crystal & system & method & remark & result \\
\hline
α-Al$_2$O$_3$ (0001) (hydroxylated, bridging OH: 15.3 nm⁻²) & surface O atom (bonded to H and 2 Al, and to Zr of the adsorbate; donating an H bond to O; 0.1 Å above the adsorbate-free surface's top heavy atom) beside intact adsorbed Zr(NMe2)4, adsorbate coverage of 0.73 per nm² & r2SCAN ΔSCF on r2SCAN+rVV10 geometries & its lab check passed, but had no case like this & BE(O 1s) relative to E$_{vac}$ of the surface prior to adsorption (single-line experimental calibration) 535.71 eV; E$_B$(O 1s) − E$_B$(substrate O 1s) 1.47 eV; initial-state part of BE(O 1s) − BE(substrate O 1s) 1.21 eV; final-state contribution to the O 1s core-level shift relative to the substrate peak 0.26 eV \\
amorphous SiO$_2$ surface at a coverage of 4.1 OH per nm² & surface O atom (bonded to Si, and to Al of the adsorbate; 0.4 Å below the adsorbate-free surface's top heavy atom; one of 3 alike) beside the adsorbed product of the step O-H* + (O)2AlCl* → (O)3Al* + HCl (earlier: AlCl3 monomer binds at O-H and loses Cl as HCl, then the grafted group loses Cl as HCl to another O-H), adsorbate coverage of 0.69 per nm² & PBEsol ΔSCF on r2SCAN+rVV10 geometries & its lab check passed, but had no case like this; one small patch, and a learned potential made the glass; the surface is metastable, as it has a lower form; the product may have lower forms & BE(O 1s) relative to E$_{vac}$ of the surface prior to adsorption (single-line experimental calibration) 537.47 eV; E$_B$(O 1s) − E$_B$(substrate O 1s) -0.69 eV \\
amorphous HfO$_2$ surface at a coverage of 6.7 OH per nm² & surface O atom (bonded to H and Hf, and to Al of the adsorbate; donating an H bond to O; 1.1 Å below the adsorbate-free surface's top heavy atom) beside intact adsorbed AlMe2Cl, adsorbate coverage of 0.84 per nm² & HSE06 ΔSCF on r2SCAN+rVV10 geometries & its lab check passed, but had no case like this; one small patch, and a learned potential made the glass & BE(O 1s) relative to E$_{vac}$ of the surface prior to adsorption (single-line experimental calibration) 536.15 eV; E$_B$(O 1s) − E$_B$(substrate O 1s) 1.80 eV \\
clean a-InGaZnO$_4$ slab & O atom (bonded to C and Si, and to Ga of the surface) of intact adsorbed Si(OEt)4, adsorbate coverage of 0.86 per nm² & HSE06 ΔSCF on r2SCAN+rVV10 geometries & its lab check passed, but had no case like this; one small patch, and a learned potential made the glass; at best metastable, as a reacted form is lower & BE(O 1s) relative to E$_{vac}$ of the surface prior to adsorption (single-line experimental calibration) 537.61 eV; E$_B$(O 1s) − E$_B$(substrate O 1s) 1.56 eV \\